Crystal  Symmetry  Case  Functional  Result
Bi5Sn2O12  C2/m  tin-119 Mössbauer spectra  DFT-r2SCAN  Sn isomer shift relative to CaSnO3 or SnO2 0.21 mm/s; nuclear quadrupole splitting of Sn -0.59 mm/s; EFG V_zz (Sn) 7.07 ×10²¹ V/m²; tin electric field gradient (EFG) asymmetry parameter 0.27
NaLiSn2S4  Fmm2  tin-119 Mössbauer spectra  DFT-r2SCAN  Sn isomer shift relative to CaSnO3 or SnO2 2.46 mm/s; nuclear quadrupole splitting of Sn 0.27 mm/s; EFG V_zz (Sn) -3.22 ×10²¹ V/m²; tin electric field gradient (EFG) asymmetry parameter 0.42
YIn2Sn  I-4m2  tin-119 Mössbauer spectra  DFT-r2SCAN  Sn isomer shift relative to CaSnO3 or SnO2 2.13 mm/s; nuclear quadrupole splitting of Sn 0.65 mm/s; EFG V_zz (Sn) -7.86 ×10²¹ V/m²; tin electric field gradient (EFG) asymmetry parameter 0.00
ZnSn2F6  C2/m  119Sn Mössbauer spectrum  r2SCAN+rVV10  Sn isomer shift relative to CaSnO3 or SnO2 3.94 mm/s; nuclear quadrupole splitting of Sn 1.30 mm/s; EFG V_zz (Sn) -15.3 ×10²¹ V/m²; tin electric field gradient (EFG) asymmetry parameter 0.36
Sc4ZnSnO  Cmcm  119Sn Mössbauer spectrum  DFT-r2SCAN  Sn isomer shift relative to CaSnO3 or SnO2 1.75 mm/s; nuclear quadrupole splitting of Sn 0.35 mm/s; EFG V_zz (Sn) -4.25 ×10²¹ V/m²; tin electric field gradient (EFG) asymmetry parameter 0.04
Sr2ZnSnN  P2_1/m  tin-119 Mössbauer spectra  r2SCAN+rVV10  Sn isomer shift relative to CaSnO3 or SnO2 2.06 mm/s; nuclear quadrupole splitting of Sn -2.41 mm/s; EFG V_zz (Sn) 28.8 ×10²¹ V/m²; tin electric field gradient (EFG) asymmetry parameter 0.25
MgIn4Sn  P-6m2  tin-119 Mössbauer spectra  DFT-r2SCAN  Sn isomer shift relative to CaSnO3 or SnO2 2.90 mm/s
Ba3AlSn2O9  P-3m1  tin-119 Mössbauer spectra  DFT-r2SCAN  Sn isomer shift relative to CaSnO3 or SnO2 0.05 mm/s; nuclear quadrupole splitting of Sn 0.03 mm/s; EFG V_zz (Sn) -0.31 ×10²¹ V/m²; tin electric field gradient (EFG) asymmetry parameter 0.00
Ruddlesden–Popper Cs2SnI2Cl2  I4/mmm  119Sn Mössbauer spectrum  r2SCAN+rVV10  Sn isomer shift relative to CaSnO3 or SnO2 4.15 mm/s; nuclear quadrupole splitting of Sn 0.49 mm/s; EFG V_zz (Sn) -5.96 ×10²¹ V/m²; tin electric field gradient (EFG) asymmetry parameter 0.00
Rb3SnS3  C2/m  tin-119 Mössbauer spectra  r2SCAN+rVV10  Sn isomer shift relative to CaSnO3 or SnO2 1.49 mm/s; nuclear quadrupole splitting of Sn 0.40 mm/s; EFG V_zz (Sn) -4.86 ×10²¹ V/m²; tin electric field gradient (EFG) asymmetry parameter 0.06
CaAu10Sn  Pmmm  tin-119 Mössbauer spectra  DFT-r2SCAN  Sn isomer shift relative to CaSnO3 or SnO2 3.30 mm/s; nuclear quadrupole splitting of Sn -0.67 mm/s; EFG V_zz (Sn) 8.01 ×10²¹ V/m²; tin electric field gradient (EFG) asymmetry parameter 0.25
Ti4Rh15Sn  P4/mmm  tin-119 Mössbauer spectra  DFT-r2SCAN  Sn isomer shift relative to CaSnO3 or SnO2 1.50 mm/s; nuclear quadrupole splitting of Sn -0.25 mm/s; EFG V_zz (Sn) 3.03 ×10²¹ V/m²; tin electric field gradient (EFG) asymmetry parameter 0.00
Na4SnCl6  Cmcm  119Sn Mössbauer spectrum  DFT-r2SCAN  Sn isomer shift relative to CaSnO3 or SnO2 4.39 mm/s; nuclear quadrupole splitting of Sn -0.60 mm/s; EFG V_zz (Sn) 6.81 ×10²¹ V/m²; tin electric field gradient (EFG) asymmetry parameter 0.59
K2SnCl4·H2O  Pnma  tin-119 Mössbauer spectra  DFT-r2SCAN  Sn isomer shift relative to CaSnO3 or SnO2 3.78 mm/s; nuclear quadrupole splitting of Sn 1.08 mm/s; EFG V_zz (Sn) -13.0 ×10²¹ V/m²; tin electric field gradient (EFG) asymmetry parameter 0.04